Q: What does DFT-PBEsol give for ZnTe (space group F-43m) (in shear on (111) along [11-2], other stresses relaxed) (remark: the same calculation in r2SCAN missed its lab check; another distortion may set in much earlier)?
A: The ideal shear strength (first peak of the true stress) is 3.17 GPa.

Q: What does RPBE give for osmium (space group P6₃/mmc) ((0001)[21̄1̄0] shear loading, all other σij = 0) (remark: the same calculation in r2SCAN missed its lab check; in r2SCAN an instability sets in before the peak)?
A: The ideal shear strength (first peak of the true stress) is 24.7 GPa.

Task: estimate the DFT-r2SCAN result for indium nitride (space group P6₃mc) (wurtzite phase, under pure shear stress on the (0001) plane in the [21̄1̄0] direction) (remark: this method missed its lab check).
Answer: ideal shear strength (first peak of the true stress) 9.05 GPa and ratio of the ideal strength to the shear modulus 0.178

Task: estimate the DFT-PBEsol result for tungsten (space group Pm3̄n) (A15 structure, (011)[100] shear, all other stress components relaxed) (remark: the same calculation in r2SCAN missed its lab check).
Answer: ideal shear strength (first peak of the true stress) 20.2 GPa

Task: estimate the RPBE result for scandium trialuminide (space group Pm3̄m) (L1₂, (111) plane, [1̄1̄2] shear direction, other stresses zero) (remark: the same calculation in r2SCAN missed its lab check; in r2SCAN an instability sets in before the peak).
Answer: ideal shear strength (first peak of the true stress) 10.6 GPa

Task: estimate the RPBE result for Co (space group Fm-3m) (in shear on (111) along [-1-12], other stresses relaxed) (remark: the same calculation in PBEsol missed its lab check; the functionals may not fail in the same way; in PBEsol an instability sets in before the peak).
Answer: ideal shear strength (first peak of the true stress) 15.2 GPa

Task: estimate the DFT-PBEsol result for SiC (space group F-43m) (in shear on (110) along [1-10], other stresses relaxed) (remark: the same calculation in r2SCAN missed its lab check; another distortion may set in much earlier).
Answer: ideal shear strength (first peak of the true stress) 36.2 GPa

Q: What does HSE06 on r2SCAN geometries give for magnesium fluoride (space group P4₂/mnm) (rutile type, shear system (010)[001], other stress components held at zero) (remark: the same calculation in r2SCAN missed its lab check)?
A: The ideal shear strength (estimated at r2SCAN's peak strain) is 13.8 GPa.

Task: estimate the DFT-PBEsol result for NiAl (space group Pm-3m) (under a constant hydrostatic pressure of 4 GPa, in shear on (110) along [001], other stresses relaxed, stress and strain counted from the hydrostatic state) (remark: not checked against measurements; in r2SCAN an instability sets in before the peak).
Answer: ideal shear strength (first peak of the true stress) 18.5 GPa and engineering shear strain at the peak stress 24.5 %

Task: estimate the DFT-r2SCAN result for hafnium oxide (space group Pca2₁) (polar o-phase (b < c < a setting), (110)[001] shear, remaining stresses relaxed) (remark: this method missed its lab check; the functionals may not fail in the same way).
Answer: ideal shear strength (first peak of the true stress) 7.24 GPa and ratio of the ideal strength to the shear modulus 0.073

Task: estimate the DFT-r2SCAN result for an ordered alloy with B on 1 of 16 Ge sites in Ge (space group Fd-3m) (neutral Ge15B cell of symmetry F-43m, in shear on (111) along [11-2], other stresses relaxed) (remark: not checked against measurements; earlier instabilities weren't tested).
Answer: ideal shear strength (first peak of the true stress) 6.88 GPa, engineering shear strain at the peak stress 26 % and change in the ideal shear strength from the pure host's 11.1 %

Task: estimate the DFT-r2SCAN result for calcium oxide (space group Fm3̄m) ((001)[110] shear loading, all other σij = 0) (remark: this method missed its lab check).
Answer: ideal shear strength (first peak of the true stress) 13.6 GPa and ratio of the ideal strength to the shear modulus 0.171

Task: estimate the RPBE result for SrF2 (space group Fm-3m) (fluorite-type structure, in shear on (111) along [11-2], other stresses relaxed) (remark: the same calculation in r2SCAN missed its lab check; in r2SCAN an instability sets in before the peak).
Answer: ideal shear strength (first peak of the true stress) 5.62 GPa

Q: What does DFT-r2SCAN give for tantalum carbide (space group Fm3̄m) ((001)[110] shear loading, all other σij = 0) (remark: this method missed its lab check; in r2SCAN an instability sets in before the peak)?
A: The ideal shear strength (first peak of the true stress) is 37.1 GPa and the ratio of the ideal strength to the shear modulus is 0.194.

Task: estimate the RPBE result for Ni3Al (space group Pm-3m) (L12 structure, in shear on (111) along [11-2], other stresses relaxed) (remark: the same calculation in PBEsol missed its lab check; in PBEsol an instability sets in before the peak).
Answer: ideal shear strength (first peak of the true stress) 4.04 GPa

Task: estimate the rev-vdW-DF2 result for tungsten disulfide (space group P6₃/mmc) (2H phase, sheared along [1̄21̄0] on (101̄0), remaining stresses zero) (remark: the same calculation in r2SCAN+rVV10 missed its lab check; in r2SCAN+rVV10 an instability sets in before the peak).
Answer: ideal shear strength (first peak of the true stress) 12.3 GPa

Task: estimate the DFT-PBEsol result for VN (space group Fm-3m) (in shear on (111) along [11-2], other stresses relaxed) (remark: the same calculation in r2SCAN missed its lab check; in r2SCAN the structure is unstable, or nearly so, even before it's strained; another distortion may set in much earlier; earlier instabilities weren't tested).
Answer: ideal shear strength (first peak of the true stress) 53.1 GPa

Q: What does DFT-r2SCAN give for Al₃Ni₂ (space group P3̄m1) (Ni2Al3-type (D5₁₃), relaxed shear on (101̄1) along [1̄21̄0]) (remark: this method missed its lab check; the indices depend on the axes' setting, which may be turned 180° about c from the usual one)?
A: The ideal shear strength (first peak of the true stress) is 17.8 GPa and the ratio of the ideal strength to the shear modulus is 0.184.